DFT results

| Compound | Space group | Theory | Volume per atom [Å^3/atom] |
|---|---|---|---|
| Mo₂Cu | No. 139 | DFT-PBEsol | 14 |